Simulation summary

NHNH adsorbed on Hf/N-terminated HfN(100) was studied in detailed balance with unit sticking on r2SCAN+rVV10//rev-vdW-DF2 (remark: the same calculation in rev-vdW-DF2 missed its lab check on binding energies; the program warned about an electronic state), where its desorption rate constant at 200 °C, log10(k/s⁻¹) equals -19.7, its desorption rate constant at 300 °C, log10(k/s⁻¹) equals -13.4 and its desorption rate constant at 400 °C, log10(k/s⁻¹) equals -8.9.
Within detailed balance with unit sticking on optB88-vdW//rev-vdW-DF2, O$_{2}$ adsorbed on the Ir(211) surface (remark: the same calculation in rev-vdW-DF2 missed its lab check on binding energies) is found to have a desorption rate constant at 200 °C, log10(k/s⁻¹) of -10.4, a desorption rate constant at 300 °C, log10(k/s⁻¹) of -5.7 and a desorption rate constant at 400 °C, log10(k/s⁻¹) of -2.5.
Within detailed balance with unit sticking on optB88-vdW//rev-vdW-DF2, Al(CH3)2F adsorbed on Rh(111) (remark: the same calculation in rev-vdW-DF2 missed its lab check on binding energies; some starts fell apart, so it may be short-lived) is found to have a desorption rate constant at 200 °C, log10(k/s⁻¹) of -1.8, a desorption rate constant at 300 °C, log10(k/s⁻¹) of 1.5 and a desorption rate constant at 400 °C, log10(k/s⁻¹) of 3.8.
CO adspecies on the Si termination of tetragonal MoSi$_{2}$(112) was studied in detailed balance with unit sticking on optB88-vdW//rev-vdW-DF2 (remark: the same calculation in rev-vdW-DF2 missed its lab check on binding energies), where its desorption rate constant at 200 °C, log10(k/s⁻¹) equals 8.8, its desorption rate constant at 300 °C, log10(k/s⁻¹) equals 10.0 and its desorption rate constant at 400 °C, log10(k/s⁻¹) equals 10.8.
SiFI3(ads) on CoSi2(111) with Si termination was studied in detailed balance with unit sticking on rev-vdW-DF2 (remark: this method missed its lab check on binding energies), where its desorption rate constant at 200 °C, log10(k/s⁻¹) equals 11.0, its desorption rate constant at 300 °C, log10(k/s⁻¹) equals 12.0 and its desorption rate constant at 400 °C, log10(k/s⁻¹) equals 12.7.
Within detailed balance with unit sticking on optB88-vdW//rev-vdW-DF2, cyclo[C(CH$_{2}$CH$_{3}$)CH$_{2}$CH$_{2}$CH$_{2}$CH]* on Mo(110) (remark: the same calculation in rev-vdW-DF2 missed its lab check on binding energies) is found to have a desorption rate constant at 200 °C, log10(k/s⁻¹) of 0.8, a desorption rate constant at 300 °C, log10(k/s⁻¹) of 3.9 and a desorption rate constant at 400 °C, log10(k/s⁻¹) of 6.0.
Within detailed balance with unit sticking on r2SCAN+rVV10//rev-vdW-DF2, atomic Br adsorbed on Mo/N-terminated β-Mo2N(001) (remark: the same calculation in rev-vdW-DF2 missed its lab check on binding energies) is found to have a desorption rate constant at 200 °C, log10(k/s⁻¹) of -30.0, a desorption rate constant at 300 °C, log10(k/s⁻¹) of -22.3 and a desorption rate constant at 400 °C, log10(k/s⁻¹) of -17.0.
atomic chlorine adsorbed on Al-terminated Al$_{3}$Ta(110) was studied in detailed balance with unit sticking on RPBE//rev-vdW-DF2 (remark: the same calculation in rev-vdW-DF2 missed its lab check on binding energies), where its desorption rate constant at 200 °C, log10(k/s⁻¹) equals -23.2, its desorption rate constant at 300 °C, log10(k/s⁻¹) equals -16.7 and its desorption rate constant at 400 °C, log10(k/s⁻¹) equals -12.1.
Within detailed balance with unit sticking on r2SCAN+rVV10//rev-vdW-DF2, adsorbed Al(N(CH$_{3}$)$_{2}$)I2 on the Al-terminated (110) facet of Al$_{3}$Ti (remark: the same calculation in rev-vdW-DF2 missed its lab check on binding energies) is found to have a desorption rate constant at 200 °C, log10(k/s⁻¹) of -10.4, a desorption rate constant at 300 °C, log10(k/s⁻¹) of -5.3 and a desorption rate constant at 400 °C, log10(k/s⁻¹) of -1.8.
Within detailed balance with unit sticking on optB88-vdW//rev-vdW-DF2, cyclo[CH(CH3)CH2CH2CH2CH2] adsorbed on Si-terminated ZrSi2(021) (axes c < a < b) (remark: the same calculation in rev-vdW-DF2 missed its lab check on binding energies) is found to have a desorption rate constant at 200 °C, log10(k/s⁻¹) of 10.4, a desorption rate constant at 300 °C, log10(k/s⁻¹) of 11.4 and a desorption rate constant at 400 °C, log10(k/s⁻¹) of 12.1.
SiClF3 adsorbed on Si/Ti-terminated C54-TiSi2(131) (axes a < b < c) was studied in detailed balance with unit sticking on optB88-vdW//rev-vdW-DF2 (remark: the same calculation in rev-vdW-DF2 missed its lab check on binding energies), where its desorption rate constant at 200 °C, log10(k/s⁻¹) equals 9.3, its desorption rate constant at 300 °C, log10(k/s⁻¹) equals 10.4 and its desorption rate constant at 400 °C, log10(k/s⁻¹) equals 11.1.
Within detailed balance with unit sticking on optB88-vdW//rev-vdW-DF2, SiH2I2 adsorbed on Ni/Si-terminated NiSi(111) (remark: the same calculation in rev-vdW-DF2 missed its lab check on binding energies; some starts fell apart, so it may be short-lived) is found to have a desorption rate constant at 200 °C, log10(k/s⁻¹) of 9.3, a desorption rate constant at 300 °C, log10(k/s⁻¹) of 10.5 and a desorption rate constant at 400 °C, log10(k/s⁻¹) of 11.3.
Sc(MeCp)3 adsorbed on Al/Sc-terminated Al3Sc(111) was studied in detailed balance with unit sticking on optB88-vdW//rev-vdW-DF2 (remark: the same calculation in rev-vdW-DF2 missed its lab check on binding energies), where its desorption rate constant at 200 °C, log10(k/s⁻¹) equals 1.5, its desorption rate constant at 300 °C, log10(k/s⁻¹) equals 4.5 and its desorption rate constant at 400 °C, log10(k/s⁻¹) equals 6.7.
adsorbed cyclo[CH(SiCl$_{3}$)CHCHCHCH] on the Ni-terminated δ-Ni$_{2}$Si(100) surface (axes b < a < c) was studied in detailed balance with unit sticking on r2SCAN+rVV10//rev-vdW-DF2 (remark: the same calculation in rev-vdW-DF2 missed its lab check on binding energies), where its desorption rate constant at 200 °C, log10(k/s⁻¹) equals -6.7, its desorption rate constant at 300 °C, log10(k/s⁻¹) equals -2.2 and its desorption rate constant at 400 °C, log10(k/s⁻¹) equals 0.8.
Within detailed balance with unit sticking on optB88-vdW//rev-vdW-DF2, Al(Me-amd)(C2H5)2 adsorbed on Al-terminated θ-CuAl2(001) (Me-amd: N,N'-dimethylacetamidinate) (remark: the same calculation in rev-vdW-DF2 missed its lab check on binding energies) is found to have a desorption rate constant at 200 °C, log10(k/s⁻¹) of 1.7, a desorption rate constant at 300 °C, log10(k/s⁻¹) of 5.2 and a desorption rate constant at 400 °C, log10(k/s⁻¹) of 7.7.
Within detailed balance with unit sticking on optB88-vdW//rev-vdW-DF2, SiF$_{3}$N(CH$_{3}$)$_{2}$ on Si-terminated TaSi$_{2}$(10$\bar{1}$2) (remark: the same calculation in rev-vdW-DF2 missed its lab check on binding energies) is found to have a desorption rate constant at 200 °C, log10(k/s⁻¹) of 11.0, a desorption rate constant at 300 °C, log10(k/s⁻¹) of 12.0 and a desorption rate constant at 400 °C, log10(k/s⁻¹) of 12.7.
Within detailed balance with unit sticking on optB88-vdW//rev-vdW-DF2, c-[C(CHCH$_{3}$)CHCHCHCH] adsorbed on NiSi$_{2}$(111) with Si termination (remark: the same calculation in rev-vdW-DF2 missed its lab check on binding energies) is found to have a desorption rate constant at 200 °C, log10(k/s⁻¹) of -4.1, a desorption rate constant at 300 °C, log10(k/s⁻¹) of -0.1 and a desorption rate constant at 400 °C, log10(k/s⁻¹) of 2.7.
Al(CH$_{3}$)$_{3}$ adsorbed on the W(110) surface was studied in detailed balance with unit sticking on optB88-vdW//rev-vdW-DF2 (remark: the same calculation in rev-vdW-DF2 missed its lab check on binding energies; some starts fell apart, so it may be short-lived), where its desorption rate constant at 200 °C, log10(k/s⁻¹) equals 0.6, its desorption rate constant at 300 °C, log10(k/s⁻¹) equals 3.9 and its desorption rate constant at 400 °C, log10(k/s⁻¹) equals 6.1.
Ru(CO)$_{5}$ on Al-terminated RuAl(100) was studied in detailed balance with unit sticking on r2SCAN+rVV10//rev-vdW-DF2 (remark: the same calculation in rev-vdW-DF2 missed its lab check on binding energies), where its desorption rate constant at 200 °C, log10(k/s⁻¹) equals -4.6, its desorption rate constant at 300 °C, log10(k/s⁻¹) equals -0.4 and its desorption rate constant at 400 °C, log10(k/s⁻¹) equals 2.6.
the SiI$_{2}$ adsorbate on the Co/Si-terminated CoSi(100) facet was studied in detailed balance with unit sticking on r2SCAN+rVV10//rev-vdW-DF2 (remark: the same calculation in rev-vdW-DF2 missed its lab check on binding energies; some starts fell apart, so it may be short-lived; the slab's lower magnetic state isn't used), where its desorption rate constant at 200 °C, log10(k/s⁻¹) equals -24.5, its desorption rate constant at 300 °C, log10(k/s⁻¹) equals -17.3 and its desorption rate constant at 400 °C, log10(k/s⁻¹) equals -12.2.
CH$_{3}$CCH adsorbed on the Ru(10$\bar{1}$5) surface was studied in detailed balance with unit sticking on RPBE//rev-vdW-DF2 (remark: the same calculation in rev-vdW-DF2 missed its lab check on binding energies), where its desorption rate constant at 200 °C, log10(k/s⁻¹) equals -6.2, its desorption rate constant at 300 °C, log10(k/s⁻¹) equals -2.2 and its desorption rate constant at 400 °C, log10(k/s⁻¹) equals 0.7.
SiO on Si-terminated RhSi(011) in the MnP structure, indexed with b < a < c was studied in detailed balance with unit sticking on r2SCAN+rVV10//rev-vdW-DF2 (remark: the same calculation in rev-vdW-DF2 missed its lab check on binding energies), where its desorption rate constant at 200 °C, log10(k/s⁻¹) equals -18.5, its desorption rate constant at 300 °C, log10(k/s⁻¹) equals -12.4 and its desorption rate constant at 400 °C, log10(k/s⁻¹) equals -8.1.
Within detailed balance with unit sticking on r2SCAN+rVV10//rev-vdW-DF2, SiClF3 adsorbed on Si-terminated NbSi2(10-12) (remark: the same calculation in rev-vdW-DF2 missed its lab check on binding energies) is found to have a desorption rate constant at 200 °C, log10(k/s⁻¹) of 13.0, a desorption rate constant at 300 °C, log10(k/s⁻¹) of 13.3 and a desorption rate constant at 400 °C, log10(k/s⁻¹) of 13.5.
Within detailed balance with unit sticking on r2SCAN+rVV10//rev-vdW-DF2, RuCl2(CO)3 on CsCl-type RuSi(110) terminated by both Ru and Si (remark: the same calculation in rev-vdW-DF2 missed its lab check on binding energies) is found to have a desorption rate constant at 200 °C, log10(k/s⁻¹) of -17.0, a desorption rate constant at 300 °C, log10(k/s⁻¹) of -10.8 and a desorption rate constant at 400 °C, log10(k/s⁻¹) of -6.6.